{"formula": "bare molybdenum(110) versus amorphous SiO2, OH coverage 4.1 nm⁻²", "case": "initial uptake of bis(tert-butylimido)bis(dimethylamido)molybdenum after the inhibitor acetylacetone (enol) (100 Pa; a layer with a one-molecule gap in each cell wherever it stays), precursor pressure of 10 Pa", "xc": "transition-state theory on optB88-vdW//r²SCAN+rVV10 (no better than guessing on published processes)", "remark": "r2SCAN+rVV10 missed its lab check on sticking probabilities; first steps on ideal surfaces, not a film's selectivity; one patch of a glass that a learned potential made; the slab has a lower form; this approach missed its lab check on selectivity; uptake on Mo(110) may be too low; uptake on SiO2 may be too high", "log10 of the relative uptake rate on Mo(110) versus SiO2 at 150 °C": -19.4, "log10 of the relative uptake rate on Mo(110) versus SiO2 at 250 °C": -18.2}